Simulation summary

Ru(CH2CHCHCH2)(CO)3(ads) → Ru(CH2CHCHCH)(CO)3(ads) + H(ads) on Ru(0001) at a NH precoverage of 7.5 nm⁻², 1.59 nm² cell / harmonic transition-state theory on r²SCAN+rVV10//rev-vdW-DF2 (remark: the same calculation in rev-vdW-DF2 missed its lab check on clean surfaces' barriers; the layer has a lower arrangement that the search missed; may be too fast, as any rise to the separated fragments isn't counted) / log10 γ (reaction probability per gas-phase collision with the surface, no blocking by the layer, 300 °C) 0.0
RhCl(PF3)2* → RhCl(PF3)* + PF3* on Rh(211) precovered with 5.6 Cl atoms/nm², 1.78 nm² cell / harmonic transition-state theory on r²SCAN+rVV10//rev-vdW-DF2 (remark: the same calculation in rev-vdW-DF2 missed its lab check on clean surfaces' barriers; the slab's lower magnetic state isn't used; may be too fast, as any rise to the separated fragments isn't counted) / log10 γ (reaction probability per gas-phase collision with the surface, no blocking by the layer, 300 °C) 0.0
reaction Ir(hfac)(CO)2* → Ir(hfac)(CO)* + CO* on Ir(111) precovered with 4.3 C2H5 per nm², 1.61 nm² cell, hfac: hexafluoroacetylacetonate / harmonic transition-state theory on RPBE//rev-vdW-DF2 (remark: any barrier to entering the layer is left out; may be too fast, as any rise to the separated fragments isn't counted) / log10 γ (reaction probability per gas-phase collision with the surface, no blocking by the layer, 300 °C) -21.4
CH3CH2I* dissociation into CH2CH2I* + H* on the Mo(110) surface at an acac coverage of 2.3 nm⁻², 1.75 nm² cell, acac: acetylacetonate / harmonic transition-state theory on r²SCAN+rVV10//rev-vdW-DF2 (remark: the same calculation in rev-vdW-DF2 missed its lab check on clean surfaces' barriers; the layer has a lower arrangement that the search missed; the path may rise further; any barrier to entering the layer is left out; only an estimate, as no saddle converged; may be too fast, as any rise to the separated fragments isn't counted; a reactant or product has no intact minimum; further bonds break past the saddle) / log10 γ (reaction probability per gas-phase collision with the surface, no blocking by the layer, 300 °C) 0.0
dissociation of adsorbed HF into adsorbed F and H on the Si-terminated (111) surface of C54-type TiSi2 precovered with 15.4 F per nm², 1.36 nm² cell / harmonic transition-state theory on r²SCAN+rVV10//rev-vdW-DF2 (remark: the same calculation in rev-vdW-DF2 missed its lab check on clean surfaces' barriers; the layer has a lower arrangement that the search missed; the surface itself rearranges; counts from the reactant's rearranged layer; may include a further rebuilding of the surface) / log10 γ (reaction probability per gas-phase collision with the surface, no blocking by the layer, 300 °C) -2.7